First-principles data

Compound  System  Method  Remark  Lowest unoccupied energy level of the slab relative to vacuum after the reaction step and removal of any gaseous product [eV]
Ge(100)-(2×1):H with one H per dimer atom  etch step (*Ge)2(*GeH)Ge• + CF4(g) → (*Ge)2(*GeH)GeF + CF3(g) (the dangling bond taking F from CF4), 1.28 nm² slab model  r2SCAN+rVV10  its k-points omit Γ, so the gap may be too wide  -3.83